crystal	symmetry	case	theory	remark	result
monoclinic zirconia	P21/c, no. 14	N_O–Sr_Zr center, charge -1, on the O site with 3 Zr at 2.05 to 2.16 Å	r2SCAN meta-GGA	such values missed their lab check	initial-state O 1s core-level shift ΔEB with respect to the perfect crystal for the atom at 2.5 Å from the defect centre -0.41 eV; initial-state ΔBE(O 1s) w.r.t. perfect crystal (one atom at r = 2.7 Å from defect center, 3rd highest value of 3 site types at this r) -0.78 eV; initial-state ΔEB(O 1s) w.r.t. perfect crystal (one atom at r = 2.7 Å from defect center, 2nd highest value of 3 site types at this r) 0.15 eV; initial-state ΔEB(O 1s), defective minus perfect crystal, for a single atom 2.7 Å from the defect centre (highest signed value of 3 site types there) 1.94 eV; initial-state O 1s BE shift vs. pristine bulk (one atom at 3.0 Å from the defect center, lower-valued of 2 distinct environments there) -0.35 eV; O 1s BE(defective) − BE(pristine), initial state only, single atom, higher-valued of 2 kinds of site at 3.0 Å from the defect centre 0.19 eV
alpha-alumina	-	C_O–Ga_Al center, charge +2	r2SCAN meta-GGA	such values missed their lab check	initial-state O 1s core-level shift ΔEB with respect to the perfect crystal for the atom at 4.7 Å from the defect centre 1.05 eV
monoclinic hafnium oxide	-	Zr_Hf–N_i center, charge -1, on the O site with 3 Hf at 2.04 to 2.14 Å	r2SCAN meta-GGA	such values missed their lab check	initial-state O 1s core-level shift ΔEB with respect to the perfect crystal for the atom at 1.5 Å from the defect centre 1.52 eV; initial-state O 1s BE shift vs. pristine bulk (one atom at 2.1 Å from the defect center, lower-valued of 2 distinct environments there) -0.28 eV; O 1s BE(defective) − BE(pristine), initial state only, single atom, higher-valued of 2 kinds of site at 2.1 Å from the defect centre -0.10 eV; initial-state O 1s core-level shift ΔEB with respect to the perfect crystal for the atom at 2.2 Å from the defect centre -0.26 eV; initial-state O 1s core-level shift ΔEB with respect to the perfect crystal for the atom at 2.7 Å from the defect centre -0.47 eV; initial-state O 1s core-level shift ΔEB with respect to the perfect crystal for the atom at 3.0 Å from the defect centre -0.33 eV